ZrRuIn (Cmcm), (010) surface, 11.8 Å film by r2SCAN -> DOS near E$_{F}$ (about ±0.2 eV) 0.803 states/eV per atom
GaRhZr (P$\bar{6}$2m) by PBEsol -> DOS near E$_{F}$ (about ±0.2 eV) 0.602 states/eV per atom
Ga$_{2}$Sr$_{2}$Ge (C2/m) by HSE06 -> DOS near E$_{F}$ (about ±0.2 eV) 0.247 states/eV per atom
(110) Zn$_{3}$Pd$_{2}$Sr$_{2}$ surface (C2/m), 11.4 Å film by HSEsol -> DOS near E$_{F}$ (about ±0.2 eV) 0.396 states/eV per atom
(001) Sn$_{2}$In$_{5}$ surface (C2/m), 22.1 Å film by r2SCAN (remark: doubtful) -> DOS near E$_{F}$ (about ±0.2 eV) 0.457 states/eV per atom
Ti5Te (Cmmm), (100) surface, 8.1 Å film by r2SCAN+SOC -> DOS near E$_{F}$ (about ±0.2 eV) 1.393 states/eV per atom
(100) NiPdPtCo surface (I$\bar{4}$m2), 3.8 Å film by PBEsol -> DOS near E$_{F}$ (about ±0.2 eV) 1.557 states/eV per atom, spin polarization near the Fermi level -72.03 %, highest spin magnetic moment among all atomic sites 2.056 Bohr magnetons
InRu$_{4}$Sc$_{5}$ (P4/mmm) by mBEEF -> DOS near E$_{F}$ (about ±0.2 eV) 0.524 states/eV per atom
(11$\bar{2}$0) NiPd$_{2}$Co$_{2}$ surface (R3m), 3.9 Å film by r2SCAN -> DOS near E$_{F}$ (about ±0.2 eV) 0.834 states/eV per atom, spin polarization near the Fermi level -62.23 %, highest spin magnetic moment among all atomic sites 2.150 Bohr magnetons
(100) Cu$_{5}$Mg surface (C2/m), 11.6 Å film by WC -> DOS near E$_{F}$ (about ±0.2 eV) 0.351 states/eV per atom
NiSc$_{2}$As, (010)-oriented film, about 9 Å thick (on the ordered crystal's own axes), with Pd for the outermost Ni by r2SCAN -> DOS near E$_{F}$ (about ±0.2 eV) 0.550 states/eV per atom, spin polarization near the Fermi level 2.65 %, highest spin magnetic moment among all atomic sites 0.227 Bohr magnetons
(001) Ga$_{2}$In$_{2}$IrSr surface (Pmma), 21.8 Å film by r2SCAN -> DOS near E$_{F}$ (about ±0.2 eV) 0.370 states/eV per atom
Mn5Fe2Ni3 (P4/mmm), (110) surface, 8.0 Å film by r2SCAN -> DOS near E$_{F}$ (about ±0.2 eV) 0.387 states/eV per atom, spin polarization near the Fermi level -18.48 %, highest spin magnetic moment among all atomic sites 3.888 Bohr magnetons
(11$\bar{2}$0) AgTi$_{3}$Te$_{6}$ surface (R$\bar{3}$), 6.6 Å film by r2SCAN -> DOS near E$_{F}$ (about ±0.2 eV) 0.813 states/eV per atom
(10$\bar{1}$1) Ni$_{2}$PdCo$_{2}$ surface (R$\bar{3}$m), 4.4 Å film by r2SCAN -> DOS near E$_{F}$ (about ±0.2 eV) 0.797 states/eV per atom, spin polarization near the Fermi level -62.67 %, highest spin magnetic moment among all atomic sites 2.097 Bohr magnetons
Pt4AgCu5, (101) film, about 8 Å thick ({501} on the underlying tetragonal axes), with Ni for the outermost Cu by HSE06 -> DOS near E$_{F}$ (about ±0.2 eV) 0.360 states/eV per atom, spin polarization near the Fermi level -3.00 %, highest spin magnetic moment among all atomic sites 1.031 Bohr magnetons
(100) Ni$_{3}$Si surface (I4/mmm), 5.2 Å film by TASK -> DOS near E$_{F}$ (about ±0.2 eV) 1.131 states/eV per atom
Ti3Nb2Al2 (R-3m) by HSE06 -> DOS near E$_{F}$ (about ±0.2 eV) 0.870 states/eV per atom
IrRu$_{2}$O$_{6}$ (P$\bar{3}$m1) by PBEsol -> DOS near E$_{F}$ (about ±0.2 eV) 0.362 states/eV per atom, Voigt–Reuss–Hill shear modulus 88.70 GPa, Young's modulus (Voigt–Reuss–Hill average) 243.4 GPa, elastic stiffness coefficient c$_{11}$ 434.9 GPa, elastic stiffness coefficient c$_{12}$ 266.3 GPa, elastic stiffness coefficient c$_{13}$ 252.4 GPa
In3Se2S2 (C2/m), (110) surface, 7.4 Å film by r2SCAN -> DOS near E$_{F}$ (about ±0.2 eV) 0.398 states/eV per atom
Ag$_{3}$Pd (P6$_{3}$/mmc) by HISS -> DOS near E$_{F}$ (about ±0.2 eV) 0.219 states/eV per atom
(110) AgPd$_{3}$Hf$_{2}$ surface (P4mm), 7.3 Å film by HSE06 -> DOS near E$_{F}$ (about ±0.2 eV) 0.418 states/eV per atom
(101) Bi$_{2}$CuTi$_{4}$ surface (I4/mcm), 10.9 Å film by PBEsol -> DOS near E$_{F}$ (about ±0.2 eV) 1.368 states/eV per atom
Zr2PdAl (P4/mmm), (110) surface, 4.2 Å film by HSE06 -> DOS near E$_{F}$ (about ±0.2 eV) 0.907 states/eV per atom